Computed values

Compound  System  Functional  Remark  Result
Ti2Pd on AlSb(110)  -  r2SCAN with HSE06 band edges  this method failed its lab check  Schottky barrier height for electrons 0.81 eV; Schottky barrier height for holes 0.76 eV
In(101) on BaWO4(001) (scheelite structure)  -  r2SCAN+rVV10 with HSE06 band edges  -  Schottky barrier height for electrons 1.86 eV
V2C on β-Ga2O3(100)  -  r2SCAN with HSE06 band edges  this method failed its lab check  Schottky barrier height for electrons 0.69 eV; Schottky barrier height for holes 3.50 eV
Ni2Si/Si(111) Schottky contact, with segregated O  -  r2SCAN with HSE06 band edges  this method failed its lab check  Schottky barrier height for electrons 0.33 eV; Schottky barrier height for holes 0.79 eV
MoSSe monolayer (Se side down) on a NiSi2(110) electrode  -  r2SCAN+rVV10 with HSE06 band edges  this method failed a lab check: a barrier's change between two contacts, against spectra  Schottky barrier height for electrons 1.203 eV; Schottky barrier height for holes 0.744 eV
Hf2Si on Si(110), with segregated B  -  r2SCAN with HSE06 band edges  this method failed its lab check  Schottky barrier height for electrons 0.41 eV; Schottky barrier height for holes 0.71 eV
Mo3Ge/H-terminated diamond(111) Schottky contact  -  r2SCAN with HSE06 band edges  this method failed its lab check  Schottky barrier height for electrons 4.77 eV; Schottky barrier height for holes 0.53 eV
MoP/4H-SiC(000-1) Schottky contact  -  r2SCAN with HSE06 band edges  this method failed its lab check  Schottky barrier height for electrons -0.12 eV; Schottky barrier height for holes 3.26 eV
TiGe2(111) contact on CaMgC2O6(21-34)  -  r2SCAN+rVV10 with HSE06 band edges  this method failed a lab check: a barrier's change between two metals on one substrate  Schottky barrier height for electrons 3.01 eV; Schottky barrier height for holes 4.18 eV
Pd2Ge/Ga2AsSb(001) Schottky contact  -  r2SCAN with HSE06 band edges  this method failed a lab check: a barrier's change between two contacts on one III–V crystal; this method failed a lab check: a barrier's change between two nitrides or other such compounds on Si or Ge  Schottky barrier height for electrons 0.24 eV; Schottky barrier height for holes 0.17 eV
AuGa2 on c-BN(001)  -  r2SCAN with HSE06 band edges  this method failed its lab check  Schottky barrier height for electrons 3.90 eV; Schottky barrier height for holes 1.88 eV
PtSi/4H-SiC(0001) Schottky contact  -  r2SCAN with HSE06 band edges  this method failed its lab check  Schottky barrier height for electrons 1.73 eV; Schottky barrier height for holes 1.40 eV
amorphous SrO on Si  -  r2SCAN with hybrid band edges  a learned potential made the glass; this method failed its lab check  conduction band offset (CBO, SrO minus Si) 0.735 eV; valence band offset (VBO, barrier for holes from Si into SrO) 2.273 eV
ThSe(100) contact on K2S(110)  -  r2SCAN+rVV10 with HSE06 band edges  this method failed a lab check: a barrier's change between two metals on one substrate  Schottky barrier height for electrons 0.23 eV; Schottky barrier height for holes 3.13 eV
R-3m Bi(0001) on R-3 In6WO12(0001)  -  r2SCAN+rVV10 with HSE06 band edges  this method failed a lab check: a barrier's change between two metals on one substrate  Schottky barrier height for electrons 0.41 eV; Schottky barrier height for holes 3.31 eV
Se substituting for Si at the Al(001)/Si(001) interface  impurity sheet density 1.69×10¹⁴ cm⁻²  DFT-r2SCAN  an idealized interface; this method failed its lab check  Schottky barrier height for electrons 0.27 eV; p-type SBH 0.51 eV